r²SCAN predicts that Li2BaSrH6 (Fm-3m) has an EFG tensor eigenvalue Vzz for Li of 0.00 ×10²¹ V/m², an EFG tensor eigenvalue Vzz for Ba of 0.00 ×10²¹ V/m², an EFG tensor eigenvalue Vzz for Sr of 0.00 ×10²¹ V/m², an EFG tensor eigenvalue Vzz for H of 0.137 ×10²¹ V/m², a η of the EFG at H of 0.43 and a magnitude of the H quadrupole coupling constant of 0.0094 MHz. r²SCAN predicts that Ag3MgSr2 (Fmmm, #69) has an EFG tensor eigenvalue Vzz for Mg of 1.83 ×10²¹ V/m², a η of the EFG at Mg of 0.09, a magnitude of the Mg quadrupole coupling constant of 8.82 MHz and a maximum magnesium nuclear quadrupole resonance (NQR) frequency of 2.64 MHz. r²SCAN predicts that NiHf2Si2 (P4/mbm, #127) has an EFG tensor eigenvalue Vzz for Hf of -14.2 ×10²¹ V/m², a η of the EFG at Hf of 0.24, a magnitude of the Hf quadrupole coupling constant of 1153 MHz, a maximum hafnium nuclear quadrupole resonance (NQR) frequency of 246 MHz, an EFG tensor eigenvalue Vzz for Ni of -2.72 ×10²¹ V/m² and a η of the EFG at Ni of 0.00. r2SCAN+rVV10 predicts that BiSr (P4/mmm, #123) has an EFG tensor eigenvalue Vzz for Sr of 4.13 ×10²¹ V/m², a η of the EFG at Sr of 0.00, a magnitude of the Sr quadrupole coupling constant of 30.5 MHz, a maximum strontium nuclear quadrupole resonance (NQR) frequency of 5.08 MHz, an EFG tensor eigenvalue Vzz for Bi of 77.0 ×10²¹ V/m² and a η of the EFG at Bi of 0.00.